Calculations on CaRhSn2 [Cmcm] with r2SCAN yield a bulk modulus of 75 GPa.
With r2SCAN, we obtain for HfZr2Mn9 [P3m1] a bulk modulus of 77 GPa.